With LDA, we obtain for a bilayer of GaSe-type Ga2SSe (S-Ga-Ga-Se from the bottom) on ZrS2 in AbC AbbA stacking (sites lettered from the bottom, anions in capitals, strained to a common lattice) (remark: not checked against measurements) a calculated bandgap of 0.61 eV.
Calculations on a one-layer AgBiP<sub>2</sub>S<sub>6</sub> sheet adopting the CuInP<sub>2</sub>S<sub>6</sub> structure (in a form with no polar shift, on the polar form's lattice) with PBEsol (remark: not checked against measurements) yield an energy difference ΔE vs. the polar structure of 9.3 meV per 10-atom cell.
With r²SCAN, we obtain for B at an interstitial site in trimolybdenum silicide (No. 223) (under 1 bar each of B2H6 and H2, if no compound forms) (remark: not checked against measurements) a common logarithm of the equilibrium B-to-host atom ratio in solid solution at 100 °C of -39.8, a common logarithm of the equilibrium B-to-host atom ratio in solid solution at 400 °C of -19.4 and a common logarithm of the equilibrium B-to-host atom ratio in solid solution at 800 °C of -9.9.
Calculations on the clean Ag(111) surface after uptake of 13.9 H atoms/nm² (0.86 nm² cell) with r²SCAN+rVV10 yield a number of broken back bonds per cell of 0.
With PBEsol on rescaled r²SCAN geometries, we obtain for a free-standing 1.18 nm diameter [0001] nanowire of MoP (P-6m2) (24 atoms per repeat, as Mo12P12) (remark: functionals differ widely on its moments) a DOS at E<sub>F</sub> of 0.784 states/(eV atom).
With r²SCAN+rVV10, we obtain for the reaction La-O + CH3OH → La-OCH3 + H-O of one molecule with one La-O bond in amorphous-phase LaAlO<sub>3</sub> (at one 2.33 Å bond picked as typical, with the attacked La bonded to 7 O, and the leaving O to 1 Al and 2 La at angles of 98° and 131° to the bond, with the molecule beside it, before it reacts) (remark: a learned potential made the glass; other bonds change too) an attacked-La Bader charge of 2.16 e, a leaving O Bader charge of -1.50 e, a QTAIM charge of the molecule's O atom of -1.30 e and an AIM charge on the hydrogen atom being transferred of 0.63 e.
With HSE06, we obtain for N-decorated O vacancy near the interface of amorphous Al<sub>2</sub>O<sub>3</sub> on amorphous InGa<sub>3</sub>Zn<sub>2</sub>O<sub>8</sub> (0.4 Å into the amorphous Al2O3 from interface 2) (remark: one site in one model; shallow levels aren't counted; the defect moves or rebonds away from this site; includes a wider rearrangement of the stack; a more oxidized form may be more stable) a thermodynamically stable charge state with E<sub>F</sub> at the valence band maximum of amorphous InGa<sub>3</sub>Zn<sub>2</sub>O<sub>8</sub> of 5 e.
With HSE06, we obtain for C substituting for O in ferroelectric orthorhombic hafnium dioxide (on the O site with 4 Hf neighbours at a mean 2.18 Å, net spin 0 μB at charge +6 and 1 μB at charge +5, in a metastable form at charge +6) (remark: it has rearranged away from the named sites; one charge is never the lowest (negative U); an unsure charge correction; other motions may carry the capture; a lower structure may be missing; such barriers missed their lab check, and real ones can be far lower) a Marcus electron-capture barrier, q = +6 of 0.49 eV.
With binary-encounter-Bethe (BEB) theory on Hartree-Fock orbitals with an ωB97M-V threshold, we obtain for gaseous AlMe(OiPr) (name: isopropoxo(methyl)aluminium) (remark: this method missed its lab check) a peak value of the total electron ionisation cross-section Q<sub>ion</sub> of 15.5 Å².
With r²SCAN ΔSCF, we obtain for a W atom (bonded to 2 O at 2.08 to 2.09 Å and 7 W at 2.66 to 3.47 Å; 2.8 Å from the defect's centre; in the electrode's outer plane that the polarization points towards) at F on O's site (2.4 Å into the orthorhombic Hf0.5Zr0.5O2 from the electrode's outer plane that the polarization points towards) in a stack of orthorhombic Hf0.5Zr0.5O2 between W(001) electrodes with 6.0 more O per nm² (remark: atoms' shifts narrowly missed their lab check; one small model of the interface; the stack has a lower, rebuilt form) a W 4f7/2 XPS peak position in binding energy (E<sub>F</sub> = 0, calibrated to one measured peak) of 31.44 eV and a W 4f XPS peak shift on the binding-energy scale, measured from the mean position inside the defect-free electrode of 0.46 eV.
With r²SCAN ΔSCF on r²SCAN+rVV10 geometries, we obtain for a surface Zn atom (bonded to 3 O, and to C of the adsorbate; 0.3 Å above the adsorbate-free surface's top heavy atom) beside the adsorbed product of the step GaMe3 → GaMe2* + Me* on clean wurtzite ZnO(10-10) (coverage 0.75 per nm²) (remark: its lab check passed, but had no case like this; the product may have lower forms) a binding energy offset of the zinc 2p3/2 photoemission peak from the substrate's own peak of -0.24 eV, a Zn 2p3/2 CLS in the initial-state approximation, relative to the substrate peak of -0.03 eV and a Zn 2p3/2 core-level shift from the substrate line (final-state part only) of -0.21 eV.
With optB88-vdW//rev-vdW-DF2, we obtain for the reaction Si3H8* → SiH3SiH2* + SiH3* on Si-terminated PtSi(011) (axes b < a < c) precovered with 6.3 Cl per nm² (1.58 nm² cell) (remark: not checked against measurements; the surface itself rearranges) a reaction energy at infinite separation of the adsorbed species of 0.15 eV.
Calculations on an O atom (neighbours Ga at 1.96 Å (which has 5 O), In at 2.10 Å (6 O), In at 2.28 Å (6 O), In at 2.37 Å (6 O)) in amorphous In-Ga-Zn oxide (In:Ga:Zn = 2:3:1) (defect-free, quenched sample 3, 1 eV broadening, energy scale calibrated to ZnO's measured peak) with r²SCAN with half a core hole (remark: such values missed their lab check; a learned potential made the glass) yield an O K-edge XANES onset energy at σ = 0.25 Mb of 531.79 eV, an O K-edge absorption centroid position in the 528–548 eV window of 538.57 eV, an oxygen K-edge absorption peak energy (1st of 2 peaks) of 533.4 eV and a position of the 2nd of 2 oxygen K-edge absorption peaks of 538.4 eV.
Calculations on the adsorbed product of the step CoCp(CO)2 → Co(C5H5)(CO)* + CO* on clean Pt(111) surface (coverage 0.94 per nm²) with r²SCAN on r²SCAN+rVV10 geometries (remark: not fully relaxed in its magnetic state; the product may have lower forms) yield a work function with the adsorbate present of 4.85 eV.
Calculations on the reaction 2 Co(EtCp)2(g) + SiHCl3(g) → Co2Si(s) + 11/3 cyclo[C(CHCH3)CHCHCHCH](g) + 7/6 C2H4(g) + 3 HCl(g) with ωB97M(2) with measured sublimation enthalpies and rev-vdW-DF2's formation energy of the solid (remark: the same calculation in ωB97M-V missed its lab check) yield an enthalpy change of the reaction at 298 K of 7.55 eV.
Calculations on As at the bcc Mo Σ19 (116)[1-10] symmetric tilt boundary (one solute atom per 0.61 nm²) with r²SCAN (remark: not checked against measurements) yield an E<sub>seg</sub>^FS (substitutional site in bulk Mo → as-cleaved surface site, negative = bound) of -3.20 eV.
Calculations on the product complex of the vapor-phase ligand redistribution PtF<sub>6</sub> + TiCl<sub>4</sub> → PtClF<sub>5</sub> + TiCl<sub>3</sub>F (triplet) with ωB97X-D3(BJ) yield a r(Pt–F) of the scissile bond of 3.65 Å, a Mayer bond index of the Pt-F bond that the reaction cleaves of 0.00, a r(Ti–Cl) of the scissile bond of 3.95 Å, a Mayer bond index of the Ti-Cl bond that the reaction cleaves of 0.00, a separation of the platinum and chlorine atoms between which the reaction forms a bond of 2.22 Å and a MBO(Pt–Cl) for the bond formed during the reaction of 0.94.
Calculations on the saddle point for the gas-phase Ti(NH<sub>2</sub>)Br<sub>3</sub> + NH<sub>3</sub> → Ti(NH<sub>2</sub>)<sub>2</sub>Br<sub>2</sub> + HBr protonolysis reaction (singlet path) with ωB97X-D3(BJ) yield a H···Br separation in the nascent bond of 1.60 Å and a forming-bond H-Br Mayer BO of 0.70.
Calculations on the recoil ejection of Si(OH) from the surface of rearranged form of amorphous SiO2 with OH (kick along the outward normal to the group Si(OH) as a whole, which has 3 Si-O bonds to the surface and whose Si lies 1.69 Å below the highest atom, 1.45 nm² cell at 0 K) with r²SCAN (remark: a learned potential made the glass) yield a pre-kick mean Si-O bond length to the surface of 1.63 Å, an intragroup Si-O bond length before the kick of 1.62 Å, an intragroup O-H bond length before the kick of 0.96 Å, an initial net Bader charge of the group of 2.43 e, an atoms-in-molecules (AIM) charge on the kicked Si before the impulse of 3.22 e and a mean Bader charge on the bonded O neighbors before the kick of -1.61 e.
With HSE06 on r²SCAN geometries, we obtain for an In atom (bonded to 6 O; 3.50 Å from the defect) at an O vacancy holding one H (charge +1; as H on metal; the missing O was bonded to 3 In and 1 Ga; nearest metals Ga at 1.9 Å, In at 2.2 Å, In at 2.3 Å, In at 2.7 Å and Zn at 3.0 Å) in amorphous mixed oxide of indium, gallium and zinc in the atomic proportions 3:1:2 (remark: such values missed their lab check, which had only other elements; a learned potential made the glass) a C_Q (e²qQ/h) of ¹¹⁵In of 199 MHz.
With optB88-vdW//rev-vdW-DF2, we obtain for the reaction Ru(Me-amd)2(CO)2* → Ru(CH3NC(CH3)NCH2)(Me-amd)(CO)2* + H* on Ru(0001) precovered with 5.7 CO per nm² (1.59 nm² cell, Me-amd: N,N'-dimethylacetamidinate) (remark: the same calculation in rev-vdW-DF2 missed its lab check on clean surfaces' barriers) a forward barrier E<sub>a</sub>,fwd, referenced to the adsorbed reactant of 0.65 eV and an E<sub>TS</sub> relative to the gas-phase reactant of -3.63 eV.
Calculations on I substituting for As in Al<sub>8</sub>SbAs<sub>7</sub> (No. 216) (an ordered alloy, on the 4b site with 4 Al neighbours at a mean 2.48 Å, with the pure elements as reservoirs) with rev-vdW-DF2 with HSE06 band edges (remark: not converged with the cell's size; not checked against measurements) yield an E<sub>form</sub> (E<sub>F</sub> at midgap) of 1.88 eV and a q minimizing the formation energy E<sub>f</sub>(q) at E<sub>F</sub> = E<sub>g</sub>/2 above the VBM of 2 e.
With ωB97M-V//ωB97X-D3(BJ), we obtain for the gas-phase reaction of NiCl<sub>2</sub> with (CH<sub>3</sub>)<sub>3</sub>CNH<sub>2</sub> giving Ni((CH<sub>3</sub>)<sub>3</sub>CNH)Cl and HCl (remark: this method missed its lab check on transition metals' reaction enthalpies) a heat of reaction ΔH at 298 K of 61.3 kJ/mol, a ΔG<sub>r</sub> at 1 bar and 100 °C of 63.1 kJ/mol, a ΔG<sub>r</sub> at 1 bar and 200 °C of 63.8 kJ/mol, a ΔG<sub>r</sub> at 1 bar and 300 °C of 64.5 kJ/mol and a ΔG<sub>r</sub> at 1 bar and 400 °C of 65.1 kJ/mol.
With HSE06, we obtain for a C–Mg defect pair (C<sub>Si</sub>–Mg<sub>Si</sub>) in 4H-silicon carbide (4H polytype, charge 0, spin 1, on the hexagonal site of Si and the quasi-cubic site of Si, about C1 symmetry) (remark: the ground state is unsure) a total spin population on the C atoms of 1.88 electrons, a total spin population on the Mg atoms of 0.05 electrons and a total spin population on the Si atoms of 0.07 electrons.